DFT results

Zr4Cu3Ge8 (P-42m) was studied in r2SCAN, where its volumetric mass density equals 7.26 g cm⁻³, its cohesive energy of the solid equals 4.84 eV atom⁻¹ and its Fermi-level density of states equals 0.505 per eV per atom. a monovacancy in HfO<sub>2</sub> (CN = 4 site, Δμ(O) = −4.33 eV) was studied in HSE06 (remark: Fermi level 2 eV below the conduction edge), where its ΔE<sub>form</sub> equals 2.22 eV. Within HSE06+D3, MoSI (#216) is found to have a magnetization M of 0.00 μB/atom. Within r2SCAN, CsMoO3(OH) (P21/c) is found to have a formation enthalpy of -1.96 eV atom⁻¹. Within r²SCAN+U, Ba2FeSnO6 (I4/mmm, no. 139) is found to have a volumetric mass density of 6.78 g cm⁻³, a decomposition energy (negative if stable) of 56 meV per atom and a Fermi-level density of states of 0.05 per eV per atom. MgTe with 40% ZnTe, doped with 10^20.6 cm⁻³ Li and 10^20.5 cm⁻³ Al, grown at 1000 °C with anion share 1 was studied in HSE (33% exact exchange) defect and phase energies in mass action, where its log10 of the solubility limit in cm⁻³ equals 21.01 and its thermodynamic supersaturation equals -0.112 eV. PdCu<sub>5</sub> (#187) was studied in PBE, where its formation enthalpy equals -0.01 eV atom⁻¹. The (011) surface of RhIn<sub>2</sub> (#70) was studied in r2SCAN, where its WF equals 4.37 eV.